Computed values

We ran PBE+rVV10L on TiSnPtSe$_{6}$ (Cm) (remark: doubtful: it includes the strain energy of another functional's geometry) and found that its formation energy is -0.6 eV per atom.

We ran DFT (r2SCAN) on Cr$_{3}$MnTe$_{4}$ (P2/m) (remark: doubtful: it includes the strain energy of another functional's geometry) and found that its formation energy is -0.3 eV per atom.

We ran DFT (LDA) on PbSi$_{7}$C$_{5}$Ge$_{3}$ (Pm) (remark: doubtful: it includes the strain energy of another functional's geometry) and found that its formation energy is 0.3 eV per atom.

When AgKTa$_{2}$S$_{6}$ (Cmmm) is calculated with optB88-vdW, the formation energy is -1.1 eV per atom.

We ran DFT-PBE on HfZr$_{2}$S$_{6}$ (I4/mmm) and found that its formation energy is -1.3 eV per atom.

When Eu$_{2}$Cu$_{6}$Si$_{5}$ (I4/mmm) is calculated with PBE+U, the formation energy is -0.3 eV per atom.

We ran DFT (r2SCAN) on Ti$_{2}$TaNi$_{6}$Pt$_{3}$ (Pmm2) and found that its formation energy is -0.5 eV per atom.

When In3Ga5Se6S2 (P3m1) is calculated with r2SCAN+D4 (remark: doubtful: it includes the strain energy of another functional's geometry), the formation energy is -0.7 eV per atom.

We ran DFT-PBEsol on Cd$_{5}$S$_{2}$Se$_{2}$Te (R$\bar{3}$m) and found that its formation energy is -0.4 eV per atom.

When Ca$_{2}$ScTaO$_{6}$ (P4/mmm) is calculated with r2SCAN+D3(BJ), the formation energy is -3.4 eV per atom.

When In$_{6}$AlN$_{7}$ (C2/m) is calculated with SevenNet-0 (machine-learned potential), the formation energy is 0.1 eV per atom.

When Sn$_{3}$GeSi$_{2}$N$_{8}$ (Pm) is calculated with PET-MAD-S 1.6 (machine-learned potential), the formation energy is -0.2 eV per atom.

When Pb2ZrTiO6 (I4/m) is calculated with BLYP, the formation energy is -2.5 eV per atom.

We ran DFT-PBE on SnGe$_{3}$ (Cmcm) and found that its formation energy is 0.0 eV per atom.

We ran RPBE+D3 on InP (R$\bar{3}$m) and found that its formation energy is -0.2 eV per atom. Experiment gives InP (F-43m) a formation enthalpy of -88.7 kJ/mol (298 K).

We ran AM05 on wurtzite MnO (ferromagnetic) (remark: doubtful: it includes the strain energy of another functional's geometry) and found that its formation energy is -1.0 eV per atom. Experiment gives MnO (cubic, Fm-3m) a formation enthalpy of -385.1 kJ/mol, or -1.996 eV/atom (298 K).

When ZrNiGe2Si2 (C2) is calculated with DFT-PBE, the formation energy is -0.1 eV per atom.

We ran DFT-PBEsol on Co$_{3}$Pt$_{2}$ (C2/m) and found that its formation energy is -0.1 eV per atom.

When SnGe2 (P6/mmm) is calculated with DFT-PBE, the formation energy is 0.2 eV per atom.

We ran rev-vdW-DF2 on Pb$_{2}$ZnTe$_{3}$ (I$\bar{4}$m2) and found that its formation energy is -0.2 eV per atom.

When HfGeO$_{4}$ (P$\bar{4}$2$_{1}$m) is calculated with AM05, the formation energy is -2.5 eV per atom.

We ran SevenNet-l3i5 (machine-learned potential) on HfZr$_{2}$GeO$_{8}$ (Pmm2) and found that its formation energy is -2.8 eV per atom.

When CSi$_{7}$ (Pm) is calculated with WC (remark: doubtful: it includes the strain energy of another functional's geometry), the formation energy is 0.2 eV per atom.

When Y$_{2}$Re$_{4}$SnGeC$_{2}$ (Amm2) is calculated with DFT-PBEsol, the formation energy is -0.1 eV per atom.